With transition-state theory on r2SCAN+rVV10, we obtain for the reaction CoCp(CO)2 → Co(C5H5)(CO)* + CO* (dissociative adsorption) on bare Ti(0001) (1.19 nm² cell) (remark: this method missed its lab check on barriers; may bind too weakly, as it quenches the slab's magnetism in r2SCAN+rVV10; r2SCAN+rVV10's magnetism here may be an artefact) a log10 of the surface reaction rate constant in s⁻¹, starting from the adsorbed state, at 100 °C of 3.2, a log10 of the surface reaction rate constant in s⁻¹, starting from the adsorbed state, at 200 °C of 5.3, a log10 of the surface reaction rate constant in s⁻¹, starting from the adsorbed state, at 300 °C of 6.6 and a log10 of the surface reaction rate constant in s⁻¹, starting from the adsorbed state, at 400 °C of 7.6.
With transition-state theory on ωB97M-V//r2SCAN+rVV10, we obtain for the reaction O-H* + O-TaCl4* → (O)2TaCl3* + HCl (later ligand exchange; following O-H* + TaCl5 → O-TaCl4* + HCl; the grafted Ta is bonded to one O of the surface; one surface proton has also moved) on amorphous Ta<sub>2</sub>O<sub>5</sub> with 4.7 OH/nm² (1.27 nm² cell) (remark: r2SCAN+rVV10 missed its lab check on barriers; may be largely strain; one patch of a glass that a learned potential made) a base-10 logarithm of the barrier-crossing rate constant in s⁻¹ at 100 °C of 3.1, a base-10 logarithm of the barrier-crossing rate constant in s⁻¹ at 200 °C of 5.0, a base-10 logarithm of the barrier-crossing rate constant in s⁻¹ at 300 °C of 6.3 and a base-10 logarithm of the barrier-crossing rate constant in s⁻¹ at 400 °C of 7.2.
Calculations on the ligand transfer F* + Sn(acac)2 → acac* + SnF(acac), which hands acac to a top Y atom (originally bonded to 8 F) on (010) facet of YF<sub>3</sub> (1.66 nm² cell) with transition-state theory on rev-vdW-DF2//r2SCAN+rVV10 (remark: r2SCAN+rVV10 missed its lab check on barriers; a lower path may exist; the products lie above the transition state) yield a log10(k/s⁻¹) from an intermediate at 150 °C of 8.1, a log10(k/s⁻¹) from an intermediate at 250 °C of 8.9 and a log10(k/s⁻¹) from an intermediate at 350 °C of 9.5.
With transition-state theory on HSE06-D3(BJ)//r2SCAN+rVV10 with a ωB97M-V cluster correction, we obtain for the reaction ZrCl4 → ZrCl3* + Cl* (dissociative adsorption) on fully dehydroxylated α-quartz SiO<sub>2</sub>(0001) surface terminated by siloxane bridges (1.44 nm² cell) (remark: r2SCAN+rVV10 missed its lab check on barriers; may be largely strain) a base-10 logarithm of the forward reaction rate constant (s⁻¹) from the adsorbed complex at 300 °C of -21.2 and a base-10 logarithm of the forward reaction rate constant (s⁻¹) from the adsorbed complex at 400 °C of -16.3.
Calculations on the reaction H* + H* → H2(g) (recombinative desorption) at two bonded surface atoms (Ga-H and N-H) on otherwise clean GaN(10-10) having one magnesium atom in the nearest like top site not bonded to the site (1.32 nm² cell) with transition-state theory on rev-vdW-DF2//r2SCAN+rVV10 (remark: r2SCAN+rVV10 missed its lab check on barriers) yield a base-10 logarithm of the barrier-crossing rate constant in s⁻¹ at 700 °C of 2.3, a base-10 logarithm of the barrier-crossing rate constant in s⁻¹ at 900 °C of 4.2 and a base-10 logarithm of the barrier-crossing rate constant in s⁻¹ at 1100 °C of 5.6.
Calculations on the etch step (*N)2(*NH)Si(NH2) + HF(g) + H2O(g) → (*N)2(*NH)SiF + H2O(g) + NH3(g) (HF replacing NH2, with H2O as the proton's relay) on β-Si<sub>3</sub>N<sub>4</sub>(0001) surface with 6.0 NH<sub>2</sub> and 6.0 NH groups per nm² (1.50 nm² cell) with transition-state theory on ωB97M-V//r2SCAN+rVV10 with a CCSD(T) cluster correction (remark: r2SCAN+rVV10 missed its lab check on barriers; a lower path may exist) yield a log10 of the surface reaction rate constant in s⁻¹ at 25 °C, from the adsorbed state of -7.6, a log10 of the surface reaction rate constant in s⁻¹ at 250 °C, from the adsorbed state of 1.5 and a log10 of the surface reaction rate constant in s⁻¹ at 600 °C, from the adsorbed state of 6.3.
Calculations on the reaction NH2* → NH* + H* (decomposition of an adsorbed fragment; the group's H moves to a surface C atom that is bonded to its site) at the two atoms of one dimer (C-NH2 and bare C) on otherwise H-covered C(001)-2×1 (diamond) (1.01 nm² cell) with transition-state theory on RPBE//r2SCAN+rVV10 (remark: r2SCAN+rVV10 missed its lab check on barriers) yield a decadic logarithm of the kinetic constant in 1/s from the starting configuration of the reaction path at 700 °C of 6.4, a decadic logarithm of the kinetic constant in 1/s from the starting configuration of the reaction path at 900 °C of 7.5 and a decadic logarithm of the kinetic constant in 1/s from the starting configuration of the reaction path at 1100 °C of 8.4.
With transition-state theory on HSE06-D3(BJ)//r2SCAN+rVV10, we obtain for the etch step (*Si)2(*SiF)GeF + HF(g) → (*Si)2GeF2 + *SiHF (HF breaking the Ge-Si dimer bond; Ge in place of the reacting Si atom) on mono-F-terminated Si(100)-(2×1) (one F bonded to each dimer atom) (1.18 nm² cell) (remark: r2SCAN+rVV10 missed its lab check on barriers) a log10 of the surface reaction rate constant in s⁻¹ at 25 °C, from the adsorbed state of -15.7, a log10 of the surface reaction rate constant in s⁻¹ at 250 °C, from the adsorbed state of -3.4 and a log10 of the surface reaction rate constant in s⁻¹ at 600 °C, from the adsorbed state of 3.2.
Calculations on the etch step (*Ge)(*Si)GeCl2 + Cl(g) → (*Ge)GeCl3 + *Si• (Cl• breaking the Ge-Si back bond, from the Ge side; once the site has reacted with 1 Cl2) on 2×1-reconstructed Si<sub>0.5</sub>Ge<sub>0.5</sub>(100) surface, one Cl per dimer atom (at a site where one Ge atom starts bonded to Cl at 2.18, Cl at 2.27, Si at 2.44, Ge at 2.53 Å, 1.22 nm² cell) with transition-state theory on RPBE//r2SCAN+rVV10 (remark: r2SCAN+rVV10 missed its lab check on barriers; includes the strain of a crowded layer; one random arrangement of the alloy; semilocal DFT tends to lower or remove radicals' barriers; the path was followed in a higher electronic state; the saddle may be that of another motion) yield a log10 of the surface reaction rate constant in s⁻¹ at 25 °C, from the adsorbed state of 2.4 and a log10 of the surface reaction rate constant in s⁻¹ at 250 °C, from the adsorbed state of 6.7.
With transition-state theory on r2SCAN+rVV10, we obtain for the reaction PH2C(CH3)3(g) → PHC(CH3)3* + H* (dissociative adsorption; PHC(CH3)3 goes to the Ga atom and H to the As atom) at the two atoms of one dimer (bare Ga and bare As) on clean GaAs(001)-c(4×4)α (the dimer is the middle one of its block, 1.28 nm² cell) (remark: this method missed its lab check on barriers) a log10 of the surface reaction rate constant in s⁻¹, starting from the adsorbed state, at 400 °C of 2.3, a log10 of the surface reaction rate constant in s⁻¹, starting from the adsorbed state, at 550 °C of 4.3 and a log10 of the surface reaction rate constant in s⁻¹, starting from the adsorbed state, at 700 °C of 5.6.
Calculations on the reaction Ge-H* + AlCl3 → Ge-Cl* + AlHCl2 (ligand's swap with surface hydrogen) on Ge(100)-2×1 with both atoms of every dimer capped by a single H (1.28 nm² cell) with transition-state theory on rev-vdW-DF2//r2SCAN+rVV10 (remark: not checked against measurements; the products lie above the transition state) yield a log10 of the surface reaction rate constant in s⁻¹, starting from the adsorbed state, at 300 °C of 6.6 and a log10 of the surface reaction rate constant in s⁻¹, starting from the adsorbed state, at 400 °C of 7.5.
With transition-state theory on ωB97M-V//r2SCAN+rVV10, we obtain for the ligand transfer F* + HCOOH → HCOO* + HF, which hands HCOO to a top Al atom (originally bonded to 4 F and 2 O) on amorphous AlOF (1.39 nm² cell) (remark: r2SCAN+rVV10 missed its lab check on barriers; a higher saddle may lie on the way; one site of one small amorphous model; other bonds change too; the barrier may be largely the molecule's release from another site; the products lie above the transition state; the starting site has a lower form) a log10 of the surface reaction rate constant in s⁻¹ at 150 °C, from the adsorbed state of -13.3, a log10 of the surface reaction rate constant in s⁻¹ at 250 °C, from the adsorbed state of -8.3 and a log10 of the surface reaction rate constant in s⁻¹ at 350 °C, from the adsorbed state of -4.9.
With transition-state theory on rev-vdW-DF2//r2SCAN+rVV10, we obtain for the reaction CH3* + H* → CH2* + H2(g) (elimination from an adsorbed fragment; the group's H leaves with the other site's H) at the two atoms of one dimer (Si-CH3 and Si-H) on 3C-SiC(001)-2x1, H-covered except at the site (1.52 nm² cell) (remark: not checked against measurements; a spin crossing wasn't calculated) a base-10 logarithm of the barrier-crossing rate constant in s⁻¹ at 1100 °C of 3.0, a base-10 logarithm of the barrier-crossing rate constant in s⁻¹ at 1350 °C of 4.8 and a base-10 logarithm of the barrier-crossing rate constant in s⁻¹ at 1600 °C of 6.1.
Calculations on the reaction OH* + MeOH → OMe* + H2O (surface group's replacement) on OH-terminated anatase TiO<sub>2</sub>(001) with 4.7 terminal OH groups per nm² (1.28 nm² cell) with transition-state theory on rev-vdW-DF2//r2SCAN+rVV10 (remark: not checked against measurements; the products lie above the transition state) yield a log10 of the surface reaction rate constant in s⁻¹, starting from the adsorbed state, at 300 °C of 8.7 and a log10 of the surface reaction rate constant in s⁻¹, starting from the adsorbed state, at 400 °C of 9.4.
With transition-state theory on RPBE//r2SCAN+rVV10, we obtain for the reaction O-Si(SiCl3)Cl2* + H2O → O-Si(SiCl3)Cl(OH)* + HCl (co-reactant's ligand exchange; following O-H* + Si2Cl6 → O-Si(SiCl3)Cl2* + HCl; the grafted Si is bonded to one O and two OH of the surface; SiCl3 = trichlorosilyl) on hydroxylated α-Al2O3(0001), with 15.3 bridging OH per nm² (1.37 nm² cell) (remark: r2SCAN+rVV10 missed its lab check on barriers; the saddle may be that of another motion) a base-10 logarithm of the forward reaction rate constant (s⁻¹) from the adsorbed complex at 300 °C of 9.0 and a base-10 logarithm of the forward reaction rate constant (s⁻¹) from the adsorbed complex at 400 °C of 9.5.
Calculations on the reaction MoCl5 → MoCl4* + Cl* (dissociative adsorption) on bare Cu(100) (1.01 nm² cell) with transition-state theory on RPBE//r2SCAN+rVV10 (remark: r2SCAN+rVV10 missed its lab check on barriers; the saddle may be that of another motion) yield a log10 of the surface reaction rate constant in s⁻¹, starting from the adsorbed state, at 100 °C of 10.3, a log10 of the surface reaction rate constant in s⁻¹, starting from the adsorbed state, at 200 °C of 10.9, a log10 of the surface reaction rate constant in s⁻¹, starting from the adsorbed state, at 300 °C of 11.2 and a log10 of the surface reaction rate constant in s⁻¹, starting from the adsorbed state, at 400 °C of 11.5.
With transition-state theory on HSE06-D3(BJ)//r2SCAN+rVV10, we obtain for the ligand transfer O* + SiF4 → O-SiF3* + F*, which hands F to a top Hf atom (originally bonded to 6 O) on bare monoclinic HfO2(-111) (1.31 nm² cell) (remark: not checked against measurements; a higher saddle may lie on the way; the saddle covers only a later part of the step) a log10 of the surface reaction rate constant in s⁻¹ at 150 °C, from the adsorbed state of 11.8 and a log10 of the surface reaction rate constant in s⁻¹ at 250 °C, from the adsorbed state of 12.1.
Calculations on the reaction O-H* + InMe2(dmp) → O-InMe(dmp)* + CH4 (first ligand exchange; dmp = 3-dimethylaminopropyl) on amorphous InGaZnO<sub>4</sub> with a surface OH density of 6.9 nm⁻² (1.16 nm² cell) with transition-state theory on r2SCAN+rVV10 (remark: this method missed its lab check on barriers; one patch of a glass that a learned potential made) yield a base-10 logarithm of the forward reaction rate constant (s⁻¹) from the adsorbed complex at 100 °C of 4.2, a base-10 logarithm of the forward reaction rate constant (s⁻¹) from the adsorbed complex at 200 °C of 5.9, a base-10 logarithm of the forward reaction rate constant (s⁻¹) from the adsorbed complex at 300 °C of 7.0 and a base-10 logarithm of the forward reaction rate constant (s⁻¹) from the adsorbed complex at 400 °C of 7.7.
With transition-state theory on r2SCAN+rVV10, we obtain for the ligand transfer F* + BCl3 → Cl* + BFCl2, which hands Cl to a top Cd atom (originally bonded to 7 F) on (111) facet of CdF<sub>2</sub> (1.50 nm² cell) (remark: this method missed its lab check on barriers; a barrierless path may exist; the saddle may be that of another motion) a log10 of the surface reaction rate constant in s⁻¹ at 150 °C, from the adsorbed state of 10.7, a log10 of the surface reaction rate constant in s⁻¹ at 250 °C, from the adsorbed state of 11.0 and a log10 of the surface reaction rate constant in s⁻¹ at 350 °C, from the adsorbed state of 11.3.
Calculations on the ligand transfer F* + AlCl(CH3)2 → CH3* + AlFCl(CH3), which hands CH3 to a top Ba atom (originally bonded to 7 F) on (111) facet of BaF<sub>2</sub> (1.48 nm² cell) with transition-state theory on rev-vdW-DF2//r2SCAN+rVV10 (remark: r2SCAN+rVV10 missed its lab check on barriers; a higher saddle may lie on the way; a lower path may exist; the products lie above the transition state) yield a log10 of the surface reaction rate constant in s⁻¹ at 150 °C, from the adsorbed state of -18.5, a log10 of the surface reaction rate constant in s⁻¹ at 250 °C, from the adsorbed state of -12.4 and a log10 of the surface reaction rate constant in s⁻¹ at 350 °C, from the adsorbed state of -8.3.
With transition-state theory on r2SCAN+rVV10, we obtain for the reaction WCl4* → WCl3* + Cl* (further dissociation; following WCl5 → WCl4* + Cl*; the grafted W is bonded to four Co of the surface) on bare Co(0001) facet (0.84 nm² cell) (remark: not checked against measurements) a base-10 logarithm of the barrier-crossing rate constant in s⁻¹ at 100 °C of 8.9, a base-10 logarithm of the barrier-crossing rate constant in s⁻¹ at 200 °C of 9.7, a base-10 logarithm of the barrier-crossing rate constant in s⁻¹ at 300 °C of 10.3 and a base-10 logarithm of the barrier-crossing rate constant in s⁻¹ at 400 °C of 10.7.
Calculations on the reaction O-H* + InBr3 → O-InBr2* + HBr (first ligand exchange) on hydroxylated bixbyite In<sub>2</sub>O<sub>3</sub>(111) with 3.4 bridging OH/nm² (1.78 nm² cell) with transition-state theory on ωB97M-V//r2SCAN+rVV10 (remark: r2SCAN+rVV10 missed its lab check on barriers; the products lie above the transition state; the saddle may be that of another motion) yield a log10 of the surface reaction rate constant in s⁻¹, starting from the adsorbed state, at 100 °C of -12.0, a log10 of the surface reaction rate constant in s⁻¹, starting from the adsorbed state, at 200 °C of -6.5, a log10 of the surface reaction rate constant in s⁻¹, starting from the adsorbed state, at 300 °C of -2.9 and a log10 of the surface reaction rate constant in s⁻¹, starting from the adsorbed state, at 400 °C of -0.3.
Calculations on the reaction F* + SiMe3* → SiMe3F (ligand's removal by a reducing agent's fragment; following SiMe3F → SiMe3* + F*; the grafted Si is bonded to one Ir of the surface) on bare Ir(111) facet (1.02 nm² cell) with transition-state theory on r2SCAN+rVV10 (remark: not checked against measurements) yield a base-10 logarithm of the barrier-crossing rate constant in s⁻¹ at 100 °C of 5.4, a base-10 logarithm of the barrier-crossing rate constant in s⁻¹ at 200 °C of 7.0, a base-10 logarithm of the barrier-crossing rate constant in s⁻¹ at 300 °C of 8.0 and a base-10 logarithm of the barrier-crossing rate constant in s⁻¹ at 400 °C of 8.7.
With transition-state theory on HSE06-D3(BJ)//r2SCAN+rVV10, we obtain for the ligand transfer F* + Ga(NMe2)3 → NMe2* + GaF(NMe2)2, which hands NMe2 to a top Zr atom (originally bonded to 6 F) on (100) face of β-ZrF<sub>4</sub> (1.54 nm² cell) (remark: r2SCAN+rVV10 missed its lab check on barriers; a lower path may exist; the products lie above the transition state) a log10 of the surface reaction rate constant in s⁻¹ at 150 °C, from the adsorbed state of 4.9, a log10 of the surface reaction rate constant in s⁻¹ at 250 °C, from the adsorbed state of 6.4 and a log10 of the surface reaction rate constant in s⁻¹ at 350 °C, from the adsorbed state of 7.4.